compound  symmetry  case  method  remark  result
Nb2IrAl3  No. 194  -  r2SCAN  -  lattice constant a 5.175 Å; lattice constant c 7.981 Å; density 8.234 g/cm³; mean distance to the nearest neighbour 2.612 Å; mean distance from Ir to its 6 nearest neighbours 2.507 Å
NiAs-type titanium(II) selenide (11-20) surface  No. 194  6.7 Å thick layer  WC  doubtful: it includes the strain energy of another functional's geometry  surface energy 1.10 J/m2
Sc6CN2  -  slab cut parallel to the (100) plane, thickness ≈ 14 Å, indices referred to the ordered cell, Ga substituted for the outermost Sc  HSE06  -  density of states within about 0.2 eV of the Fermi level 0.288 states/eV per atom
Sc5Pt4Zn (101) surface  No. 123  13.0 Å thick layer  mBEEF  -  work function 3.93 eV
Co2PtNi2Al5  -  slab cut parallel to the (101) plane, slab thickness of about 8 Å, surface indexed in the ordered cell  HSE06  doubtful  work function 4.13 eV
Zr6N5 (110) surface  No. 12  13.9 Å thick layer  TASK  -  work function 2.79 eV
D011 nickel trialuminide  -  arsenic substituting for aluminum (As_Al) (3-fold site), 1 in every 24 substituted  r²SCAN+rVV10  -  density of states within about 0.4 eV of the Fermi level 0.265 states/eV per atom
BaZnSe2 (001) surface  No. 62  22.8 Å thick layer  HSE06  -  electron affinity 3.03 eV